Simulation summary

At the r2SCAN meta-GGA level, Al₉Pt₂La₃ in Immm, No. 71 shows an average interband contribution to Im(ε) in the 800–2500 nm range of 30.
According to r2SCAN meta-GGA, AlRh₄Sc₅ in P4/mmm, No. 123 has an incompressibility of 129 GPa.
According to r2SCAN meta-GGA, YAg5S4 in Immm has a volume of 21.0 Å³/atom.
At the r2SCAN meta-GGA level, Fe₈Mo₃Zr in P3m1, No. 156 shows a principal EFG component V_zz at the Zr site of 0.57 ×10²¹ V/m², an EFG asymmetry parameter η at the Zr site of 0.00, a Zr quadrupolar coupling constant C_Q (absolute value) of 2.43 MHz and a highest nuclear quadrupole resonance frequency of zirconium of 0.729 MHz.
At the r2SCAN meta-GGA level, Sc5Mg2Ag2Zn in P4/mbm shows a lightness (L*) of 80, a CIELAB red-green coordinate a* of -1, a colour coordinate b* of 4 and a C*_ab of 4.
According to r2SCAN meta-GGA, LiCuF6 in C2/c has an E_f of -1.53 eV per atom.
At the r²SCAN+rVV10 level, RbFrS₂ in Imm2, No. 44 shows an electron effective mass along b of 0.59 m0, an electron effective mass along a of 0.62 m0 and an electron effective mass along the c axis of 0.66 m0.
At the r2SCAN meta-GGA level, Al₃MgCa₃Ge₂ in P6̄2m, No. 189 shows an Al 3p orbital occupancy per atom of 2.6, an E_F-referenced center of mass of the occupied Al 3p partial DOS of -2.79 eV, a Ge 4s orbital occupancy per atom of 1.5, an E_F-referenced center of mass of the occupied Ge 4s partial DOS of -8.57 eV, a Ge 4p orbital occupancy per atom of 3.6 and an E_F-referenced center of mass of the occupied Ge 4p partial DOS of -2.49 eV.